Simulation summary

AlGa$_2$Ni$_2$ (No. 164) by DFT-LDA (remark: doubtful: it includes the strain energy of another functional's geometry) → formation energy -0.54 eV/atom
CdZnC$_2$N$_4$ (No. 164), superlattice period 3 + 3 by rVV10 → formation energy -0.03 eV/atom
BiTaZr$_2$ (No. 123) by DFT (PBEsol) → formation energy -0.18 eV/atom
TiNiIn (P63/mmc) by DFT-LDA (remark: doubtful: it includes the strain energy of another functional's geometry) → formation energy -0.26 eV/atom
Y$_8$ON (No. 2), superlattice period 2 + 2 by SevenNet-0 (machine-learned potential) → formation energy -0.89 eV/atom
Pt$_3$Pd$_3$Ta$_2$Mg$_4$ (No. 123), superlattice period 1 + 1 by PET-MAD-S 1.6 (machine-learned potential) → formation energy -0.70 eV/atom
GaAlIr$_2$Fe$_2$Ti$_2$ (No. 115), superlattice period 2 + 2 by WC (remark: doubtful: it includes the strain energy of another functional's geometry) → formation energy -0.74 eV/atom
Ir$_2$Ru$_3$Cu$_3$ (No. 187), superlattice period 1 + 1 by DFT (PBEsol) → formation energy 0.23 eV/atom
cubic sodium niobium oxide by hybrid DFT (HSE06) → formation energy -2.62 eV/atom; vs observed: NaNbO3 (Pbcm): formation enthalpy -1315.9 kJ/mol (298 K)
In2GaAlSb4 (Cm) by DFT (PBEsol) → formation energy -0.07 eV/atom
Ga$_2$Au$_6$CaBa (No. 99), superlattice period 1 + 1 by vdW-DF-cx (remark: doubtful: it includes the strain energy of another functional's geometry) → formation energy -0.51 eV/atom
GaHf$_2$ (No. 140) by MS-B86bl (remark: doubtful: it includes the strain energy of another functional's geometry) → formation energy -0.44 eV/atom
AuSrAs (No. 194) by RPA@r²SCAN → formation energy -0.99 eV/atom
Cu$_2$Pd$_3$Sb (No. 65) by DFT (r2SCAN) → formation energy -0.24 eV/atom
C11b AlCr$_2$ (No. 139) by hybrid DFT (HSE06) → formation energy 0.54 eV/atom; vs observed: formation enthalpy -0.113 eV/atom (C11)
WS2 (R-3m) by rev-vdW-DF2 → formation energy -0.68 eV/atom; vs observed: WS2 (P63/mmc): formation enthalpy -259.41 kJ/mol (298 K)
TiIrRhZn (F-43m) by AM05 (remark: doubtful: it includes the strain energy of another functional's geometry) → formation energy -0.72 eV/atom
PtNiFe$_2$V (No. 10), superlattice period 1 + 1 by DFT (r2SCAN) (remark: doubtful: it includes the strain energy of another functional's geometry) → formation energy -0.21 eV/atom
Cu$_2$RbCl$_2$I (No. 11) by SevenNet-l3i5 (machine-learned potential) (remark: doubtful: it relaxed to a cell whose proportions differ from the given one's by over 8%) → formation energy -0.92 eV/atom
Co2AgAl (P4/mmm) by DFT (r2SCAN) (remark: doubtful: it relaxed to a cell whose proportions differ from the given one's by over 8%) → formation energy 0.05 eV/atom
SnPbMg2Se2Te2 (P3m1), 1 + 1 superlattice by DFT (r2SCAN) → formation energy -0.79 eV/atom
ZnIr$_2$YLa (No. 59), superlattice period 2 + 2 by DFT (r2SCAN) → formation energy -0.80 eV/atom
WMnP$_2$ (No. 194) by DFT (PBEsol) → formation energy -0.58 eV/atom
AgTi$_2$Zr$_2$ (No. 67), superlattice period 2 + 2 by DFT (PBEsol) → formation energy -0.02 eV/atom
CuPdSe$_4$ (No. 10) by DFT (PBEsol) → formation energy -0.20 eV/atom
Pt$_2$NiCo (No. 47), superlattice period 2 + 2 by PET-OMat-S (machine-learned potential) → formation energy -0.10 eV/atom
SnPt$_4$U (No. 216) by DFT-LDA (remark: doubtful: it includes the strain energy of another functional's geometry) → formation energy -0.46 eV/atom
In2GaAlSb2As2 (Cm), m/n superlattice, m = 2, n = 2 by LAK (remark: doubtful: it includes the strain energy of another functional's geometry) → formation energy -0.34 eV/atom
RuOsN$_4$ (No. 31), superlattice period 2 + 2 by DFT (PBEsol) → formation energy 0.26 eV/atom
PdIr$_2$CoSi$_2$Ge$_2$ (No. 1), superlattice period 2 + 2 by DFT (PBEsol) → formation energy -0.57 eV/atom
Cd$_2$Au$_2$ScY (No. 123), superlattice period 3 + 3 by PET-OMat-S (machine-learned potential) → formation energy -0.54 eV/atom
Hf4Au2AlIn (P4/mmm), 1 + 1 superlattice by DFT (PBEsol) → formation energy -0.40 eV/atom